crystal & space group & system & functional & remark & result \\
\hline
RuSi & Pm$\bar{3}$m, No. 221 & Sb$_{\mathrm{Si}}$, element-rich limits at μ$_i$ = μ$_i$(pure element) or where a vacancy formation energy reaches zero, other compounds neglected & PBEsol on r2SCAN geometries & not checked against measurements & dissolution energy of Sb from bulk Sb (Ru-rich) 2.01 eV; dissolution energy of Sb from bulk Sb (Si-rich) 2.93 eV \\
Mo$_3$Al & Pm$\bar{3}$n, No. 223 & P$_{\mathrm{i}}$, lowest-energy site, P coordinated by 3 Mo and 2 Al, host Mo pushed off lattice sites, P from PH$_3$ with H$_2$ released & RPBE on rescaled r2SCAN geometries & not checked against measurements & heat of solution without zero-point correction 4.17 eV; ΔE$_{sol}$ (with r2SCAN ZPE correction) 4.02 eV \\
Nb$_2$N & P$\bar{3}$1m, No. 162 & In$_{\mathrm{N}}$, lowest-energy inequivalent site & RPBE on r2SCAN geometries & not checked against measurements & defect formation energy of dissolved In, chemical potentials set by bulk In and N$_2$ 8.79 eV \\
Ti$_2$AlN & P6$_3$/mmc, No. 194 & Ge$_{\mathrm{Ti}}$ & PBEsol on r2SCAN geometries & not checked against measurements & heat of solution of germanium (references: bulk Ge and bulk Ti) 3.66 eV \\
VSi$_2$ & P6$_2$22, No. 180 & P bound to the Si vacancy, P coordinated by 5 V and 9 Si, vacancy formation energy included, P referenced to P2 gas and removed Si to elemental Si & r2SCAN+rVV10 on rescaled r2SCAN geometries & not checked against measurements & heat of solution without zero-point correction -1.22 eV; ΔE$_{sol}$ (with r2SCAN ZPE correction) -1.19 eV \\
single interstitial Co atom in a-TiSi$_2$O$_6$ & - & net charge 0, mean of per-cell minimum-energy sites & DFT-r2SCAN & not checked against measurements; a learned potential made the glass; charge or spin leaves the guest in some cells & solution energy relative to bulk Co 1.85 eV; dissolution energy with respect to a free Co atom -2.77 eV \\
Ta & P4$_2$/mnm, No. 136 & S bound to a monovacancy, ground-state Ta vacancy site, 8 Ta around S, vacancy formation counted, S reference gas-phase S$_2$ & PBEsol on rescaled r2SCAN geometries & not checked against measurements & heat of solution without zero-point correction -1.61 eV; ΔE$_{sol}$ (with r2SCAN ZPE correction) -1.59 eV \\
Ta4N5 & I4/m & Bi on N's site, the lowest of the inequivalent sites & RPBE on r2SCAN geometries & not checked against measurements & defect formation energy of dissolved Bi, chemical potentials set by bulk Bi and N$_2$ 8.29 eV \\
MoN & Pnma, No. 62 & Na$_{\mathrm{Mo}}$ & RPBE on r2SCAN geometries & not checked against measurements; the perfect host can distort, which makes this less sure & heat of solution of sodium (references: bulk Na and bulk Mo) 0.82 eV \\
ZrSi2 & Cmcm & Na on Zr's site, rich limits set by the pure elements or spontaneous vacancies, ignoring other compounds & PBEsol on r2SCAN geometries & not checked against measurements & dissolution energy of Na from bulk Na (Zr-rich) 3.54 eV; dissolution energy of Na from bulk Na (Si-rich) 1.26 eV \\
single interstitial Ni atom in a-LaAlO$_3$ & - & q = +1, E$_F$ = E$_g$/2 above the VBM, average of the lowest-energy sites of all cells & r2SCAN+rVV10 on r2SCAN geometries & not checked against measurements; a learned potential made the glass & solution energy relative to bulk Ni 1.05 eV; dissolution energy with respect to a free Ni atom -3.80 eV \\
TiSi$_2$ & Cmcm, No. 63 & N$_{\mathrm{i}}$, most favorable position, N surrounded by 3 Si and 2 Ti atoms, with respect to N in gaseous N$_2$ & PBEsol on rescaled r2SCAN geometries & not checked against measurements & heat of solution without zero-point correction 0.95 eV; ΔE$_{sol}$ (with r2SCAN ZPE correction) 0.99 eV \\
Hf & P6$_3$/mmc, No. 194 & Mo$_{\mathrm{Hf}}$ & optB86b-vdW on r2SCAN geometries & not checked against measurements & solution energy of Mo relative to bulk Mo 1.01 eV \\
Mo$_2$C & Pbcn, No. 60 & Pd$_{\mathrm{C}}$, element-rich limits at μ$_i$ = μ$_i$(pure element) or where a vacancy formation energy reaches zero, other compounds neglected & optB86b-vdW on r2SCAN geometries & not checked against measurements & dissolution energy of Pd from bulk Pd (Mo-rich) 4.91 eV; dissolution energy of Pd from bulk Pd (C-rich) 5.47 eV \\
NbB$_2$ & P6/mmm, No. 191 & Ir$_{\mathrm{i}}$ & DFT-r2SCAN & not checked against measurements; the ideal crystal is unstable in this method; it pushes an atom of B off its site & solution energy of Ir relative to bulk Ir 6.30 eV \\
single interstitial Rh atom in a-La$_2$O$_3$ & - & q = +3, E$_F$ = E$_g$/2 above the VBM, average of the lowest-energy sites of all cells & r2SCAN+rVV10 on r2SCAN geometries & not checked against measurements; a learned potential made the glass; the glass settled further in some cells & solution energy relative to bulk Rh 2.50 eV; dissolution energy with respect to a free Rh atom -3.29 eV \\
RuTi & Pm$\bar{3}$m, No. 221 & Na$_{\mathrm{Ru}}$ & RPBE on r2SCAN geometries & not checked against measurements & heat of solution of sodium (references: bulk Na and bulk Ru) 4.05 eV \\
Mo3Si & Pm-3n & Au on Mo's site & optB86b-vdW on r2SCAN geometries & not checked against measurements & heat of solution of gold (references: bulk Au and bulk Mo) 2.75 eV \\
single interstitial Mo atom in a-ZrSiO$_4$ & - & q = +4, E$_F$ = E$_g$/2 above the VBM, average of the lowest-energy sites of all cells & r2SCAN+rVV10 on r2SCAN geometries & not checked against measurements; a learned potential made the glass & solution energy relative to bulk Mo 1.35 eV; dissolution energy with respect to a free Mo atom -4.64 eV \\
RhAl & Pm-3m & interstitial Ar, most stable site, Ar next to 2 Al and 4 Rh, Ar taken from Ar gas & r2SCAN+rVV10 on rescaled r2SCAN geometries & not checked against measurements; the small cell strains the interstitial, raising its energy & heat of solution without zero-point correction 13.34 eV; ΔE$_{sol}$ (with r2SCAN ZPE correction) 13.39 eV \\
Ti$_3$SiC$_2$ & P6$_3$/mmc, No. 194 & Y$_{\mathrm{Si}}$ & optB86b-vdW on r2SCAN geometries & not checked against measurements & heat of solution of yttrium (references: bulk Y and bulk Si) 2.03 eV \\
amorphous MgSiO3 & - & one N2 molecule, at one cell's lowest site, centred 2.36 Å from the nearest atom of the undisturbed glass, closest contact N to Mg 2.30 Å & rev-vdW-DF2 on r2SCAN+rVV10 geometries & not checked against measurements; a learned potential made the glass & incorporation energy E$_{inc}$ (free-gas reference, negative means bound) 0.58 eV \\
a-SnO$_2$ & - & one H2O molecule, at the minimum-energy site of one simulation cell, centre 1.91 Å from the closest atom of the guest-free glass, closest contact H···O = 1.34 Å & r2SCAN+rVV10 & not checked against measurements; a learned potential made the glass; for the intact gas, which may also react with the glass & incorporation energy E$_{inc}$ (free-gas reference, negative means bound) -0.86 eV; zero-point energy correction to the solution energy 0.10 eV \\
TaC & Fm$\bar{3}$m, No. 225 & Rh$_{\mathrm{Ta}}$ & DFT-r2SCAN & not checked against measurements & heat of solution of rhodium (references: bulk Rh and bulk Ta) 3.69 eV \\